DFT results

diffusive transport of ruthenium along the Σ3[1-10](111) symmetric tilt GB in rhodium (fcc) by RPBE (remark: the same calculation in r2SCAN missed its lab check; not relaxed in its magnetic state) → activation energy in the easiest direction minus the bulk value -0.46 eV, E_a,gb(min) − E_a,bulk + ΔE_seg -0.48 eV